Simulation summary

crystal & symmetry & theory & mean atomic volume [Å³/atom] \\
\hline
VCoAu & P4/nmm & GGA-PBEsol & 13.3 \\
Ba3SrCa4Re8O24 & Pmm2 & HSE & 12.4 \\